Simulation summary

Task: estimate the r²SCAN result for an O atom (bonded to 2 In and 1 Ga at 1.84 to 2.14 Å) in amorphous InGaZnO4 of low density (5.24 g/cm³) (defect-free, quenched sample 7) (remark: such values missed their lab check; a learned potential made the glass).
Answer: C_Q (e²qQ/h) of ¹⁷O 5.04 MHz and quadrupolar asymmetry parameter ηQ 0.66

Task: estimate the RPBE result for symmetric [1-210] tilt GB on the (40-41) plane in hcp Ru (remark: not checked against measurements).
Answer: W_sep 4.07 J/m^2

Q: What does r²SCAN+rVV10 give for a C atom (in a molecule with no bond to the surface; bonded to 2 H, O and C) of intact adsorbed EtOH on amorphous SiO2 with 4.1 OH groups/nm² (0.69 nm⁻² coverage) (remark: one small patch, and a learned potential made the glass; the surface is metastable, as it has a lower form)?
A: The shortest C-H bond distance is 1.09 Å, the maximum bond distance r_max(C–H) is 1.10 Å, the d(C–O) is 1.44 Å, the interatomic distance between bonded C atoms is 1.51 Å and the height relative to the topmost heavy atom of the surface before adsorption is -0.2 Å.

Q: What does r²SCAN+rVV10 give for the reaction [C2H3O2]* + Ru(tmm)(CO)3 → [C2H3O2]Ru(tmm)(CO)2* + CO (Ru(tmm)(CO)3 = tricarbonyl(trimethylenemethane)ruthenium) at a full inhibitor layer of acetic acid (bound by AcOH + OH* → C2H3O2* + H2O; 6.7 per nm²) on amorphous HfO2 with 6.7 OH per nm² (1.19 nm² cell) (remark: not checked against measurements; an unconfirmed saddle; one patch of a glass that a learned potential made)?
A: The ΔETS (vs. separated reactants) is 1.29 eV and the transition-state energy relative to the adsorbed state is 1.93 eV.

Task: estimate the PBEsol result for the band of the symmetric N-H stretch of NH2 bonded to Si (4 modes per cell) at the reacting site before the step N-H* + HfCl4 → N-HfCl3* + HCl on (2×1)-reconstructed Si(100) surface with each dimer capped by one NH2 and one H and all NH2 on the same side of the row (cell area 1.2 nm²).
Answer: harmonic freq. (intensity-weighted avg.) 3390 cm^-1

Q: What does rev-vdW-DF2//r²SCAN+rVV10 give for AlCl3 adsorbed on hydroxylated α-Al2O3(0001), with 5.1 terminal OH and 5.1 bridging OH per nm² (associative (non-dissociative) adsorption at 0.73 nm⁻²) (remark: not checked against measurements; a bond of the surface opens)?
A: The energy of adsorption from half an isolated Al2Cl6 molecule is -1.74 eV.